We ran rSCAN on KAgBr2 (P-3m1) and found that its average electron effective mass is 0.32 m₀.
When B2 NiAl (Pm-3m) is calculated with DFT-LDA, the mean density of states in a window of roughly ±0.2 eV centred on EF is 0.424 states/eV per atom and the average Fermi velocity is 6.941 10⁵ m/s.
When Hf4MoTa5Si6 (P3) is calculated with GGA-PBE (remark: doubtful: the average over energy may be far from the value at the Fermi level itself, and can even change the other way), the mean density of states in a window of roughly ±0.4 eV centred on EF is 0.655 states/eV per atom.
When ScAlN2 (P4/mmm) is calculated with GGA-PBEsol, the lowest zone-center optical phonon frequency (negative if imaginary) is 190.1 cm-1.
We ran GGA-PBE on AlNbO4 (P-4m2) (under 20 GPa) and found that its lowest zone-center optical phonon frequency (negative if imaginary) is -92.71 cm-1.
We ran r²SCAN on TaNb3VN5 (Cm) (biaxial ε∥ = -3.6%, (001) plane) and found that its cell volume per atom is 9.9 A^3/atom.
When FePtNi2 (Pmm2) is calculated with GGA-PBEsol, the mean density of states in a window of roughly ±0.2 eV centred on EF is 0.959 states/eV per atom, the average Fermi velocity is 2.684 10⁵ m/s, the spin polarization near the Fermi level is -59.04 % and the maximum spin magnetic moment on a single atom is 2.842 Bohr magnetons.
We ran GGA-PBE on YLuSe2F2 (R-3m) (biaxial ε∥ = +0.8%, (0001) plane) and found that its length of lattice vector a is 4.070 Å, its c-axis lattice parameter is 26.64 Å, its density is 5.994 g/cm3, its mean distance to the closest neighbouring atom is 2.592 Å, its min. F–1NN distance is 2.371 Å and its distance from fluorine to the furthest atom in its first coordination sphere is 2.434 Å.
We ran HSE06@PBE on ordered YGaAl0.5In0.5N3 (P1) (under uniaxial strain of +0.75% in the [001] direction) and found that its calculated band gap Eg is 3.51 eV.
We ran PW91 on a two-dimensional crystal of ZnSnBr6 (in-plane εxx = εyy = +2%) and found that its ionization potential is 7.31 eV.
We ran PBE0 on ordered Ge0.2Si0.8 (R-3m) (under uniaxial strain of +1.5% in the [1-100] direction) and found that its calculated band gap Eg is 1.69 eV. Experiment gives Ge0.2Si0.8 (alloy, amorphous) an optical gap of 1.62 eV (film, hydrogenated (a-Si1-xGex:H), glow discharge).
When kesterite-type Cu2ZnSnS4 (biaxial ε∥ = +0.8%, (001) plane) is calculated with GGA-PBEsol, the length of lattice vector a is 5.425 Å, the c-axis lattice parameter is 10.66 Å, the density is 4.652 g/cm3, the mean distance to the closest neighbouring atom is 2.311 Å, the min. Cu–1NN distance is 2.284 Å and the distance from copper to the furthest atom in its first coordination sphere is 2.287 Å. In experiments on unstrained Cu2ZnSnS4 (I-4), a = 5.419, c = 10.854 Å (powder, stoichiometric, cooled at 1 K/h). In experiments on unstrained Cu2ZnSnS4 (kesterite, I-4), the density is 4.56 g/cm³.